Simulation summary

Au2Pt [Immm] by DFT (PBEsol) => electronic DOS in a window of about ±0.2 eV centered on the Fermi energy 0.407 states/eV per atom, mean carrier speed at the Fermi energy 7.817 10⁵ m/s, direction-averaged Drude plasma frequency 6.759 eV, direction-averaged ρλ 9.550 10⁻¹⁶ Ω m²
Y3Co2Ga [P4/mmm], -1.5% biaxial strain in the (001) plane by DFT (LDA) => electronic DOS in a window of about ±0.2 eV centered on the Fermi energy 0.657 states/eV per atom, electron spin polarization in an energy window around EF 5.98 %, largest single-site spin moment (m_max) 0.557 Bohr magnetons
La3SnO [Pm-3m] by AM05 => electronic DOS in a window of about ±0.2 eV centered on the Fermi energy 0.863 states/eV per atom
TiIr2Al [Fm-3m] by DFT (PBEsol) => electronic DOS in a window of about ±0.2 eV centered on the Fermi energy 1.220 states/eV per atom, mean carrier speed at the Fermi energy 2.108 10⁵ m/s
Cu2HgPbS2Te2 [Fmm2] by DFT (r2SCAN) => electronic DOS in a window of about ±0.2 eV centered on the Fermi energy 0.354 states/eV per atom
SrCuGe2Si [I4mm] by DFT (PBEsol) => electronic DOS in a window of about ±0.2 eV centered on the Fermi energy 0.209 states/eV per atom, direction-averaged Drude plasma frequency 5.294 eV, in-plane Drude plasma frequency 6.255 eV, intraband plasma frequency ωp (E ∥ c) 2.414 eV, direction-averaged ρλ 19.20 10⁻¹⁶ Ω m², in-plane ρλ product 14.39 10⁻¹⁶ Ω m²
MgLaZnIn2 [I4mm] by hybrid DFT (HSE06) => electronic DOS in a window of about ±0.2 eV centered on the Fermi energy 0.213 states/eV per atom
HfNb2TiN2 [Pm] by DFT (PBEsol) => electronic DOS in a window of about ±0.2 eV centered on the Fermi energy 0.440 states/eV per atom, G_VRH 121.5 GPa, modulus of elasticity (Hill average) 310.1 GPa, direction-averaged Drude plasma frequency 2.973 eV, direction-averaged ρλ 19.52 10⁻¹⁶ Ω m², polycrystalline Poisson's ratio ν (Hill average) 0.277
CaZn2Ge2 [C2/m], on the lattice of SrZn2Ge2 by rVV10 => electronic DOS in a window of about ±0.2 eV centered on the Fermi energy 0.169 states/eV per atom
TaCoIrAl [Pmmm], on the lattice of TaRuIrAl by HSEsol => electronic DOS in a window of about ±0.2 eV centered on the Fermi energy 0.256 states/eV per atom, electron spin polarization in an energy window around EF 46.72 %, largest single-site spin moment (m_max) 1.795 Bohr magnetons
Ni2Te [Cmcm], +1% biaxial strain in the (010) plane by DFT (r2SCAN) => electronic DOS in a window of about ±0.2 eV centered on the Fermi energy 1.069 states/eV per atom
LaZnSi [P-6m2] by DFT (LDA) => electronic DOS in a window of about ±0.2 eV centered on the Fermi energy 0.902 states/eV per atom, mean carrier speed at the Fermi energy 2.909 10⁵ m/s
Fe3GaAl2 [P4/mmm] by DFT (r2SCAN) (remark: doubtful: it relaxed to a cell whose proportions differ from the given one's by over 8%) => electronic DOS in a window of about ±0.2 eV centered on the Fermi energy 0.807 states/eV per atom, electron spin polarization in an energy window around EF -53.24 %, elastic stiffness coefficient c11 35.99 GPa, elastic stiffness coefficient c12 253.9 GPa, elastic stiffness coefficient c13 61.97 GPa, elastic stiffness coefficient c33 211.8 GPa
SrNiPtZn2 [Cmcm] by AM05 (remark: doubtful) => electronic DOS in a window of about ±0.2 eV centered on the Fermi energy 0.355 states/eV per atom
LaCo3Pd2 [Cmmm], -2% uniaxial strain along [010] by DFT (r2SCAN) => electronic DOS in a window of about ±0.2 eV centered on the Fermi energy 0.826 states/eV per atom, electron spin polarization in an energy window around EF -66.45 %, largest single-site spin moment (m_max) 1.942 Bohr magnetons, E(ε) − E(0) 1.922 meV per atom, axial stress under uniaxial loading (tensile positive) -2.023 GPa
YZn4Ag [F-43m], on the lattice of YPd4Ag by MS2 => electronic DOS in a window of about ±0.2 eV centered on the Fermi energy 0.506 states/eV per atom
ZrInGa2 [I-4m2] by WC => electronic DOS in a window of about ±0.2 eV centered on the Fermi energy 0.282 states/eV per atom, mean carrier speed at the Fermi energy 7.437 10⁵ m/s
Zr2Mo [C2/m] by rSCAN => electronic DOS in a window of about ±0.2 eV centered on the Fermi energy 1.304 states/eV per atom, mean carrier speed at the Fermi energy 3.334 10⁵ m/s
TiZnAl [P-6m2], on the lattice of TiZnGa by hybrid DFT (HSE06) => electronic DOS in a window of about ±0.2 eV centered on the Fermi energy 0.311 states/eV per atom, mean carrier speed at the Fermi energy 4.896 10⁵ m/s
Zr3Ga5 [Pmmm] by DFT (PBEsol) => electronic DOS in a window of about ±0.2 eV centered on the Fermi energy 0.491 states/eV per atom, G_VRH 64.85 GPa, modulus of elasticity (Hill average) 162.8 GPa, polycrystalline Poisson's ratio ν (Hill average) 0.255, vL (polycrystal) 5.181 km/s, aggregate shear-wave velocity VS 2.970 km/s
SnSeTe [P-3m1], on the lattice of TiSeTe by rev-vdW-DF2 => electronic DOS in a window of about ±0.2 eV centered on the Fermi energy 0.436 states/eV per atom
Pd2Cu3 [C2/m] by DFT (r2SCAN) => electronic DOS in a window of about ±0.2 eV centered on the Fermi energy 0.304 states/eV per atom, direction-averaged Drude plasma frequency 5.875 eV, direction-averaged ρλ 11.36 10⁻¹⁶ Ω m²
Y2RuSi [Amm2] by hybrid DFT (HSE06) => electronic DOS in a window of about ±0.2 eV centered on the Fermi energy 0.351 states/eV per atom, mean carrier speed at the Fermi energy 4.014 10⁵ m/s, G_VRH 35.35 GPa, modulus of elasticity (Hill average) 93.83 GPa, polycrystalline Poisson's ratio ν (Hill average) 0.327, vL (polycrystal) 4.842 km/s
ScPtZn2 [Fm-3m] by vdW-DF3-opt1 => electronic DOS in a window of about ±0.2 eV centered on the Fermi energy 0.362 states/eV per atom, mean carrier speed at the Fermi energy 6.483 10⁵ m/s